Calculated properties

We ran transition-state theory on r²SCAN+rVV10 on MoO2Cl2 adsorbed on a full inhibitor layer of butanethiol (bound by BuSH + F* → C4H9S* + HF; 4.2 per nm²), less one molecule per cell, on F-terminated amorphous HfO2 (6.7 F nm⁻²) (1.19 nm² cell, gas at 10 Pa) (remark: not checked against measurements; one patch of a glass that a learned potential made; the slab has a lower form; with estimated vibrations) and found that its common logarithm of the fraction of sites occupied by the intact molecule at equilibrium at 400 °C, disregarding reactions is -6.0. When the reaction Hf(NMe2)4 → C8H23HfN4* + H* (by C-H scission; Hf(NMe2)4 = tetrakis(dimethylamido)hafnium) at a full inhibitor layer of isopropanol (bound by iPrOH → C3H7O* + ½ H2; 3.4 per nm²) on bare copper(111) (1.48 nm² cell, gas at 10 Pa) is calculated with transition-state theory on optB88-vdW//r²SCAN+rVV10 (remark: not checked against measurements; with estimated vibrations), the log10 of the rate constant from the adsorbed state in s⁻¹ at 250 °C is -2.5. We ran transition-state theory on ωB97M-V//r²SCAN+rVV10 on the reaction Co(CO)2* + H2 → CoH(CO)2* + H* (with that H on an atom that held the fragment) on methylated amorphous SiO2 (a model of SiOCH), with 2.8 Si-CH3 and 1.4 OH per nm², carrying the product of O-H* + CoCp(CO)2 → O-Co(CO)2* + CpH (1.45 nm² cell, gas at 10 Pa) (remark: not checked against measurements; one patch of a glass that a learned potential made; the slab may have a lower form; with estimated vibrations) and found that its log10 of the rate constant from the adsorbed state in s⁻¹ at 250 °C is 7.7. We ran transition-state theory on optB88-vdW//r²SCAN+rVV10 on the reaction C5H9O2* → C5H9O* + O* at a full inhibitor layer of pivalic acid (bound by tBuCOOH → C5H9O2* + ½ H2; 3.9 per nm²) on bare TiN(100) surface (1.78 nm² cell) (remark: r2SCAN+rVV10 missed its lab check on layers' densities and losses; with estimated vibrations) and found that its Arrhenius activation energy Ea,f of the forward step, T = 250 °C is 1.87 eV, its log10 k_fwd (k_fwd in s⁻¹) at 250 °C is -4.7 and its log10 of forward reaction events per site per second at 250 °C, disregarding the reverse reaction is -4.7. When bis(ethylcyclopentadienyl)ruthenium adsorbed on a full inhibitor layer of 1-hexene (bound by BuCHCH2 → C6H11* + ½ H2; 4.4 per nm²) on bare ruthenium(0001) (1.57 nm² cell) is calculated with r²SCAN+rVV10, the nearest-neighbor distance from the molecule's Ru to inhibitor H is 3.05 Å, the z-position of the precursor Ru relative to the top heavy atom of the undisturbed layer is 0.6 Å and the net Bader charge of the adsorbed molecule is 0.03 e. When the reaction MoCl5 → MoCl5* (between the inhibitors) at a full inhibitor layer of C6H6 (bound by C6H6 → C6H5* + ½ H2; 2.7 per nm²) on bare tungsten(110) (1.48 nm² cell, gas at 10 Pa) is calculated with transition-state theory on optB88-vdW//r²SCAN+rVV10 (remark: not checked against measurements; each molecule is taken to wait as the bound ion; from a constrained structure, not a true saddle; the adsorbed precursor is ionized, so this holds only at about one per cell; the inhibitors move aside, over an unknown barrier; the top may be a constrained point on the way into the layer; the top may be too high; with estimated vibrations), the log10 of the rate constant from the adsorbed state in s⁻¹ at 400 °C is -1.2.